Formula & Symmetry & System & Method & Remark & Result \\
\hline
Ga3SbTe2 & #164 & - & PET-OMat-S (machine-learned potential) & without LO-TO splitting & highest-frequency Γ mode without LO–TO splitting 145 1/cm \\
CaCuBN & #129 & - & PET-OMAD-S (machine-learned potential) & - & G_VRH 57.00 GPa; Hill Young's modulus EH 147.5 GPa; elastic stiffness c11 169.8 GPa; elastic stiffness c12 110.4 GPa; elastic stiffness c13 75.26 GPa; elastic stiffness c33 212.5 GPa \\
ZnRuGa & #63 & - & DFT (PBEsol) & - & lowest zone-center optical phonon frequency (negative if imaginary) 45.51 1/cm; λe-ph 0.540; electronic mean free path ℓ at 300 K 4.080 nm \\
TiTa2AlC2 & #194 & - & DFT (r2SCAN) & - & DOS near EF (about ±0.4 eV) 0.267 states/eV per atom \\
PtRhCu2 & Cmmm & on the lattice of PtAgCu2 & hybrid DFT (HSE06) & - & net magnetic moment μ 0.38 μB/atom \\
stibnite antimony trisulfide & #62 & - & HSE06+D3 & without LO-TO splitting & highest-frequency Γ mode without LO–TO splitting 361 1/cm \\
TaHfMoS6 & #156 & - & rVV10 & - & lowest zone-center optical phonon frequency (negative if imaginary) 17.34 1/cm \\
Ag2SeI4 & #87 & - & optB88-vdW & - & lowest zone-center optical phonon frequency (negative if imaginary) 37.21 1/cm \\